{"compound": "Mg4PdAg", "space_group": "P4/mmm, #123", "method": "HSE06", "bulk modulus [GPa]": 53}
{"compound": "Cu2AuAsSe4", "space_group": "I-42m, #121", "method": "LDA", "density of states within about 0.4 eV of the Fermi level [states/eV per atom]": 0.419}
{"compound": "Ge5Sn", "space_group": "P21, #4", "method": "r2SCAN", "volume [Å³/atom]": 22.5}
{"compound": "Pt2B", "space_group": "Pnnm, #58", "method": "AM05", "density of states within about 0.2 eV of the Fermi level [states/eV per atom]": 0.244}
{"compound": "FeIr5", "space_group": "Cmmm, #65", "system": "-1.2% [100] uniaxial strain", "method": "TPSS", "magnetic moment [μB/atom]": 0.00}
{"compound": "Ga3BAs4", "space_group": "P-4m2", "method": "GFN1-xTB (tight binding)", "remark": "without LO-TO splitting", "highest zone-center phonon [cm-1]": 515}
{"compound": "SrYAgSe3", "space_group": "Cmcm, #63", "method": "PET-MAD-S 1.6+D3(BJ) (machine-learned potential)", "lowest optical phonon at the zone centre (negative if imaginary) [cm⁻¹]": 43.88}
{"compound": "Ba6MgZnSe8", "space_group": "R32, #155", "method": "SG4", "computed band gap [eV]": 1.64}
{"compound": "K2NaIrH6", "space_group": "Fm-3m, #225", "system": "+1.6% biaxial strain in (110), no Poisson relaxation", "method": "HSE06", "computed smallest direct gap [eV]": 3.795}
{"compound": "AlB2-type YB2", "method": "HSE06", "lowest optical phonon at the zone centre (negative if imaginary) [cm⁻¹]": 359.2}
{"compound": "La3YIn4S12", "space_group": "Pm, #6", "method": "HSE06", "computed band gap [eV]": 2.44}
{"compound": "BaCaPBr", "space_group": "R-3m, #166", "method": "r2SCAN", "remark": "doubtful: two programs disagree under PBEsol", "lattice constant c [Å]": 39.78}
{"compound": "Mg3Zn2CdCl6", "space_group": "C2/m, #12", "method": "r2SCAN", "remark": "doubtful: it relaxed to a cell whose proportions differ from the given one's by over 8%", "electron effective mass [m_e]": 0.14}
{"compound": "Cs2AcLaSeS3", "space_group": "Pm, #6", "method": "HSE06", "formation energy [eV/atom]": -2.06}
{"compound": "Rb2TaNbS6", "space_group": "Imm2, #44", "method": "HSE06", "electron effective mass [m_e]": 0.75}
{"compound": "KInRuH6", "space_group": "P312", "method": "r2SCAN", "volume [Å³/atom]": 12.9}